Computed values

Al2GeTe (110) surface (I-42d) | band alignment in G0W0 (on r2SCAN's bands) | margin for making hydrogen at pH 7 by G0W0 0.15 eV | margin for making oxygen at pH 7 by G0W0 0.50 eV | limiting margin for splitting neutral water by G0W0 at the most stable face 0.15 eV
BaSm2S4 (001) surface (Pnma) | band alignment in G0W0 (on r2SCAN's bands) (remark: about 1.5 eV more on a face of like energy) | margin for making hydrogen at pH 7 by G0W0 0.25 eV